Computed values

crystal & space group & system & theory & remark & result \\
\hline
PtZrHfS6 & P3m1, #156 & - & r²SCAN+D3(BJ) & - & density 5.741 g/cm³; mean distance to the nearest neighbour 2.493 Å; lattice constant a 3.605 Å; lattice constant c 16.89 Å; mean distance from the Zr site to its 6 nearest neighbours 2.549 Å \\
Cu2Ir2Ru3 & R-3m, #166 & - & r²SCAN & - & density 14.48 g/cm³; mean distance to the nearest neighbour 2.639 Å; lattice constant a 2.675 Å; lattice constant c 45.21 Å; mean distance from the Cu site to its 12 nearest neighbours 2.661 Å \\
Co3Ti2Y & P4/mmm, #123 & - & PBEsol & - & density 7.068 g/cm³; mean distance to the nearest neighbour 2.550 Å; lattice constant a 2.966 Å; lattice constant c 9.653 Å; mean distance from the Ti site to its 8 nearest neighbours 2.511 Å \\
PbSn3Au2Sr3 & P-1, #2 & P1 chemical order, 0% hetero-pairs & PBEsol & - & density 7.969 g/cm³; mean distance to the nearest neighbour 2.930 Å; lattice constant a 6.261 Å; lattice constant b 9.335 Å; lattice constant c 9.889 Å \\
Co2Te & Cmcm, #63 & - & rVV10 & - & density 7.462 g/cm³; mean distance to the nearest neighbour 2.461 Å; lattice constant a 3.651 Å; lattice constant b 16.26 Å; lattice constant c 3.681 Å; mean distance from the Co site to its 10 nearest neighbours 2.519 Å \\
AlTi12Si5C6 & P-62m, #189 & - & r²SCAN & - & density 4.322 g/cm³; mean distance to the nearest neighbour 2.258 Å; lattice constant a 5.281 Å; lattice constant c 12.95 Å; mean distance from the Ti site to its 3 nearest neighbours 2.116 Å \\
PbHgLu & P63/mmc, #194 & - & PBEsol & doubtful: the cell's symmetry or starting geometry may have kept it from a lower structure & density 13.11 g/cm³; mean distance to the nearest neighbour 3.056 Å; lattice constant a 5.088 Å; lattice constant c 6.584 Å; mean distance from the Lu site to its 14 nearest neighbours 3.357 Å \\
Na2CsCl3 & P-3m1, #164 & - & PBEsol & - & density 2.900 g/cm³; mean distance to the nearest neighbour 2.942 Å; lattice constant a 4.199 Å; lattice constant c 10.70 Å; mean distance from the Cs site to its 6 nearest neighbours 3.338 Å \\